Calculated properties

Formula, Case, Theory, Remark, Log10 of the zero-point-corrected forward rate per second (at 125 °C), Log10 of the zero-point-corrected forward rate per second (at 400 °C), Log10 of the zero-point-corrected reverse rate per second (at 125 °C), Log10 of the zero-point-corrected reverse rate per second (at 400 °C)
"a Si dangling bond (backed by one Ge, one O and one Si) near the interface of HfO2/SiO2 on Si0.75Ge0.25(001) strained to Si", "0.6 Å into the Si0.75Ge0.25 from interface 1, the upper (001) face of Si0.75Ge0.25 against SiO2, total charge 0, reaction: Si-H + HCl → Si-Cl + H2", RPBE + transition-state theory with a kT/h prefactor, one path at one site in one model; an end point may not be fully relaxed; not checked against measurements, -22.8, -8.0, -14.7, -3.2